[rev-vdW-DF2//r2SCAN+rVV10] bare Co(0001), reaction Ru(tmm)(CO)3 → Ru(tmm)(CO)2* + CO* (Ru(tmm)(CO)3 = tricarbonyl(trimethylenemethane)ruthenium) at a full inhibitor layer of acetylacetone (enol) (bound by Hacac → C5H7O2* + ½ H2; 2.7 per nm²), less one molecule per cell,, 1.47 nm² cell (remark: not checked against measurements; a higher saddle may lie on the way; from a constrained structure, not a true saddle): energy of the transition state with respect to the separated reactants = -1.53 eV, ΔE‡ (from the adsorbed state) = 0.56 eV, ETS(inhibited) − ETS(uninhibited), each at its best site = 0.88 eV
[HSE06 ΔSCF on r2SCAN+rVV10 geometries] fluorinated monoclinic HfO2(001), with 7.6 bridging F per nm², O atom (bonded to H and C, and to Hf of the surface; donating an H bond to O) of intact adsorbed MeOH, coverage 0.95 per nm² (remark: its lab check passed, but had no case like this; one of several forms of this termination; the surface is metastable, as it has a lower form): O 1s core-electron binding energy (CEBE) from the adsorbate-free substrate's vacuum level on a scale anchored to one measured line = 539.43 eV, O 1s chemical shift referenced to the substrate's own O 1s line = 2.95 eV
[r2SCAN meta-GGA] oxygen vacancy with incorporated hydrogen near the interface between amorphous HfO2 and the amorphous InGaZnO4 beneath it, in the amorphous HfO2, 1.1 Å away from interface 1 (remark: one site in one model; shallow levels aren't counted; the passivant doesn't stay bonded at the defect; a nearby site is lower; a lower state of another sort isn't counted; includes a wider rearrangement of the stack): only stable charge state within the gap of amorphous InGaZnO4 = 3 e
[PBEsol on r2SCAN geometries] Pt atom dissolved interstitially in amorphous Ta36Si14N50, largest-void insertion with ionic relaxation, mean of the per-site values (remark: the same calculation in r2SCAN missed its lab check; a learned potential made the glass; the glass settled further at some sites; single hops understate the barrier to diffusion): activation energy of the lowest-barrier elementary jump = 1.16 eV, solution energy at the transition state of the lowest-barrier hop (bulk Pt reference) = 1.26 eV
[rev-vdW-DF2 with spin-orbit coupling] a parallel bilayer of MoSe2 in AbA BcB stacking, sites lettered from the bottom, anions in capitals (remark: not checked against measurements): valence-band maximum (VBM) at Γ vs. vacuum above the slab = -5.364 eV, contribution of layer 1 from the bottom to the valence band maximum = 47 %, contribution of layer 2 from the bottom to the valence band maximum = 53 %, conduction-band minimum (CBM) located 0.56 of the way from Γ to K, measured from the upper-surface vacuum level = -4.205 eV, layer 1 character of the conduction-band minimum (bottom layer = 1) = 59 %, layer 2 character of the conduction-band minimum (bottom layer = 1) = 41 %
[LAK on r2SCAN geometries] amorphous In-Zn-O with In:Zn = 1:5, O atom (bonded to 1 In and 2 Zn; 3.24 Å from the defect) at an O vacancy holding one H (charge -1; as H on metal; the missing O was bonded to 3 In; nearest metals In at 2.1 Å, In at 2.1 Å, In at 2.3 Å, In at 3.5 Å and Zn at 3.5 Å) (remark: such values missed their lab check; a learned potential made the glass; it may ionize in a larger cell; metals trap two of the electrons, and in HSE06 such forms are almost never as stable as charge +1): C_Q (e²qQ/h) of ¹⁷O = 3.60 MHz
[transition-state theory on rev-vdW-DF2//r2SCAN+rVV10] OH-terminated amorphous Al2O3 (7.2 OH nm⁻²), reaction [CH3S]* + Mo(CO)6 → [CH3S]Mo(CO)5* + CO at a full inhibitor layer of methanethiol (bound by MeSH + OH* → CH3S* + H2O; 4.5 per nm²), less one molecule per cell,, cell footprint 1.11 nm², gas pressure set to 10 Pa (remark: not checked against measurements; an unconfirmed saddle; one patch of a glass that a learned potential made; the slab has a lower form; with estimated vibrations): activation energy of the reaction from the adsorbed state, from the local Arrhenius slope at 250 °C = 1.06 eV, common logarithm of the forward reaction rate coefficient (per second, from the adsorbed state) at 250 °C = 1.9, log10(k_−1/s⁻¹) for the reverse step at 250 °C = 6.8, log10 of the reaction probability per impingement at T = 250 °C = -10.3
[r2SCAN+rVV10] (0001)-oriented wurtzite-type Ga0.67Sc0.33N between N-terminated MoN(0001) electrodes at zero bias, film thickness: 8 cation planes, alloy order: zigzag minority-cation chains, electrodes: NiAs-type MoN strained to the film, interfaces: abrupt, single domain (remark: this method missed its lab check; an electrode reconstructed; includes any change in the interface's bonding): change in electron Schottky barrier height on polarization reversal (P away from minus toward the electrode) = 0.23 eV, thick-film-scaled ΔΦB for electrons (P away from electrode − P toward electrode) = 0.24 eV, effective screening length of the electrodes = 0.009 Å
[PBE0-D3(BJ)//ωB97X-D3(BJ)] the gas-phase dissociation AcOMe → OAc + CH3, parent molecule: methyl acetate (remark: not checked against measurements): 0 K bond dissociation energy = 3.53 eV
[HSE06-D3(BJ)//r2SCAN+rVV10] OH-terminated amorphous SiO2 (4.1 OH nm⁻²), reaction O-H* + Ru(EtCp)2 → O-Ru(EtCp)* + EtCpH (Ru(EtCp)2 = bis(ethylcyclopentadienyl)ruthenium) at a full inhibitor layer of butyl(dimethylamino)dimethylsilane (bound by SiMe2(nBu)(NMe2) + H* → SiC6H15* + C2H7N; 2.1 per nm²), 1.45 nm² supercell (remark: not checked against measurements; an unconfirmed saddle; one patch of a glass that a learned potential made; the slab has a lower form): energy of the transition state with respect to the separated reactants = 2.15 eV, ΔE‡ (from the adsorbed state) = 2.93 eV
[r2SCAN meta-GGA] amorphous InGaZnO4, O atom (neighbours Ga at 1.88 Å (which has 4 O), Zn at 2.03 Å (4 O), In at 2.24 Å (5 O), In at 2.30 Å (5 O); 3.74 Å from the defect) at an O vacancy holding two H (charge +1; as H2; the missing O was bonded to 2 In and 1 Ga; nearest metals In at 2.1 Å, Ga at 2.3 Å, In at 3.0 Å, Ga at 3.7 Å and Ga at 3.8 Å) (remark: not checked against measurements; a learned potential made the glass; it may ionize in a larger cell; this form is never the stable one in HSE06): contact hyperfine parameter for O-17 = -68.5 MHz, smallest-magnitude principal value of the ¹⁷O hyperfine tensor = -63.0 MHz, ¹⁷O hyperfine principal value (intermediate in magnitude) = -63.1 MHz, largest-magnitude principal value of the ¹⁷O hyperfine tensor = -79.5 MHz
[RPBE//rev-vdW-DF2] the reaction CH3C(CH2)CH2* → CH3C(CH)CH2* + H* on Al/Rh-terminated RhAl(110): transition-state energy relative to the adsorbed reactant = 0.92 eV